Simulation summary

alpha-alumina, V_Al, charge 0, spin 3/2, about C3 symmetry, nucleus: O with 4 Al at 1.86 to 2.08 Å, 2.29 Å from the atom with the most spin, mean of 3 alike; r²SCAN on HSE06 geometries (remark: the ground state is unsure; in a test radical the isotropic part was over 25% off the all-electron value); ¹⁷O Fermi contact term: -12.6 MHz; anisotropic ¹⁷O hyperfine coupling constant b (A∥ = a + 2b): -8.39 MHz
monoclinic hafnium oxide (space group P21/c), V_O-Mg_Hf, charge -1, spin 1/2, on the O site with 3 Hf at a mean 2.08 Å, about C1 symmetry, nucleus: O with 2 Hf at 1.98 to 2.07 Å and 1 Mg at 2.03 Å, 3.94 Å from the atom with the most spin; PBEsol on HSE06 geometries; ¹⁷O Fermi contact term: -9.02 MHz; anisotropic ¹⁷O hyperfine coupling constant b (A∥ = a + 2b): -0.89 MHz; oxygen-17 quadrupole coupling constant (QCC): 0.61 MHz; N↑ − N↓ in the atom's Voronoi cell: 0.020 electrons
α-quartz SiO2 (space group P3221), As on Si's site next to interstitial F, charge +1, spin 1/2, about C1 symmetry, nucleus: O with 2 Si at 1.60 to 1.62 Å, 4.06 Å from the atom with the most spin; r²SCAN on HSE06 geometries (remark: in a test radical the isotropic part was over 25% off the all-electron value); ¹⁷O Fermi contact term: -5.04 MHz; anisotropic ¹⁷O hyperfine coupling constant b (A∥ = a + 2b): -5.24 MHz